First-principles data

At the r²SCAN level, the NbPt2Zn (100) surface (P4/mmm, #123) (top layer NbZn, then 2 Pt) shows a work function of 3.71 eV.